compound & space group & case & method & remark & result \\
\hline
tetragonal Hf0.5Zr0.5O2 (P42/nmc) whose cation sites are 6.25% Y and 3.12% Ce and whose O sites are 1.56% vacant for charge compensation & - & σ = 0, single SQS configuration, Zr15Hf14Y2CeO63 & DFT (PBEsol) & the same calculation in r2SCAN+rVV10 missed its lab check & energy above the polar orthorhombic phase (Pca2_1) 11.5 meV per formula unit \\
zinc blende gallium(III) arsenide & F-43m, #216 & (N_{As} + v_{Ga}) complex, charge -1, spin 1, about Cs symmetry, nucleus: As with 4 Ga at 2.45 to 2.48 Å, 4.08 Å from the atom with the most spin, mean of 2 alike & DD-PBE0 on HSE06 geometries & the isotropic part lacks core polarization & A_iso(⁷⁵As) 7.82 MHz; ⁷⁵As anisotropic hyperfine constant b (A∥ = a + 2b) 8.84 MHz \\
clean (0001) facet of Ru & - & isopropoxodimethylaluminium adsorbed on a full inhibitor layer of aniline (bound by aniline → C6H6N* + ½ H2; 1.9 per nm²), 1.57 nm² surface unit cell & transition-state theory on r2SCAN+rVV10 & not checked against measurements; with estimated vibrations & Arrhenius desorption activation energy of the intact molecule at 250 °C 2.05 eV; log10 of the attempt frequency for molecular desorption in s⁻¹ at 250 °C 19.6; common logarithm of k_des in s⁻¹ for the molecularly adsorbed species leaving intact at 150 °C -4.8; common logarithm of k_des in s⁻¹ for the molecularly adsorbed species leaving intact at 250 °C -0.1; common logarithm of k_des in s⁻¹ for the molecularly adsorbed species leaving intact at 350 °C 3.0 \\
C & Fd-3m & Pt on C's site, charge -1, 3 unpaired electrons, no free-carrier scattering, 1e20 defects/cm³ & HSE06 (partly with r2SCAN force constants) + T-matrix and Boltzmann transport & the same calculation in r2SCAN missed its lab check on dopants that give free carriers; leaves out scattering by the defect's spin or reorientation; from a small supercell, whose images affect the defect strongly & lattice thermal conductivity at 300 K with a boundary scattering length of 20 nm 63.5 W/(m K); lattice thermal conductivity at 300 K with a boundary scattering length of 100 nm 174 W/(m K); lattice thermal conductivity at 300 K with a boundary scattering length of 1000 nm 330 W/(m K) \\
decomposition of surface-bound BHCl2 to surface-bound BCl2 and hydrogen adatom on Mo(110) & - & - & harmonic transition-state theory on r2SCAN+rVV10//rev-vdW-DF2 & the same calculation in rev-vdW-DF2 missed its lab check on barriers & log10 kf(200 °C) in s⁻¹ 9.6; log10 kf(300 °C) in s⁻¹ 10.3; log10 kf(400 °C) in s⁻¹ 10.8; base-10 logarithm of the per-site reverse rate constant in s⁻¹ at 300 °C and unit coverages 9.7; log₁₀ of the surface reaction probability per collision from the gas phase at 300 °C 0.0 \\
H interstitial near the m-ZrO2(001)/a-SiO2 interface & - & d = 6.3 Å from interface 1 into a-SiO2, bonding: 1 O (q = +1), 1 Si (q = -1) & HISS & one site in one model; its depth differs with its charge; the same calculation in HSE06 missed its lab check & effective correlation energy U_eff at charge state 0 -1.07 eV \\
gas-phase ion-pair formation e⁻ + AsCl2(OtBu) → AsCl(OtBu)⁺ + Cl⁻ + e⁻ & - & - & ωB97M-V//ωB97X-D3(BJ) & not checked against measurements & thermodynamic threshold (T = 0 K) 7.13 eV \\
ordered GeSe0.75S0.25 & P-1, #2 & B_{i} defect, ordered phase of the alloy & DD-RSH-CAM & a lower state may be missing; a further charge may be stable; this method missed its lab check & highest stable charge state 3 e; lowest charge state that is stable -3 e \\
cyclo[CH2CH2CHCHCH]* on Pt(111) & - & - & rev-vdW-DF2 & this method missed its lab check & formation energy (reference species: CH4(g), H2(g)) 3.41 eV \\
formation of the MoOS⁺/O⁻ ion pair in electron collisions with free MoO2S molecules & - & - & r2SCAN-D4//ωB97X-D3(BJ) & not checked against measurements & thermodynamic threshold (T = 0 K) 12.87 eV \\
the product complex of the gas-phase ligand exchange Cu(acac)2 + BH3 → CuH(acac) + BH2OC(CH3)(CHC(CH3)(O)) & - & doublet; acac: acetylacetonate & PW6B95-D3(BJ)//ωB97X-D3(BJ) & not checked against measurements & enthalpy minus the summed enthalpies of the isolated reactants, all at 298 K -86.8 kJ/mol \\
the aqueous cleavage of the Si-N bond of SiH(NH2)2-NHSiH3 (a cluster model of hydrogen-rich nitride or polysilazane) by water & - & 3 further explicit waters, in pure water, associative path & ωB97M-V/SMD//B3LYP-D4 & this method missed its lab check & ΔG(TS4) vs. separated reactants (Si–N cleavage, 25 °C) 13.1 kJ/mol; G_rel of the product complex (25 °C, reference: infinitely separated reactants) -43.6 kJ/mol \\
gaseous ZrHCl2 & - & name: dichlorohydridozirconium & ωB97M-V//ωB97X-D3(BJ) & a ground state's spin is unsure; spin-contaminated & ΔE for anion relaxation from the neutral equilibrium structure -0.18 eV \\
breaking of the Si-O bond in a cluster model of SiO2, Si(OSiH3)3-OH, on reaction with HCl in the aqueous phase & - & extra explicit H2O: 3, etchant: 1 mol/L, preassociated, mechanism: associative, path: alternative to lowest found & LC-ωPBE-D3(BJ)/SMD//B3LYP-D4 & this method missed its lab check & ΔG‡ at 25 °C (maximum rise in G from the reactants or any prior minimum) 81.8 kJ/mol \\
amorphous InGaZnO4 of low density (5.53 g/cm³) & - & Zn atom (bonded to 4 O at 1.89 to 2.10 Å), defect-free, quenched sample 8 & LAK on r2SCAN geometries & such values missed their lab check; a learned potential made the glass & ⁶⁷Zn quadrupolar coupling constant C_Q 20.0 MHz \\
AlCu3 & Pmmn, #59 & exchange of a host Cu atom with a neighboring Cu vacancy, 2.57 Å hop from Cu 2b to Cu 4e, jump vector (0, -0.25, 0.5) in fractional coordinates, a < b & DFT (r2SCAN) & not checked against measurements & activation barrier for the jump 0.69 eV; energy barrier for the reverse jump 0.75 eV \\